{"compound": "gamma′-Ni3Al", "space_group": "Pm-3m", "system": "+1% biaxial strain in the (001) plane", "method": "HSE06", "net magnetic moment [μB per atom]": 0.30, "measured": "unstrained Ni3Al (L12, Pm-3m): saturation moment per atom = 0.0575 μB"}
{"compound": "Pd₂HfGe₂", "space_group": "I4/mmm, tetragonal", "method": "SevenNet-l3i5 (machine-learned potential)", "volume [Å³ per atom]": 17.3}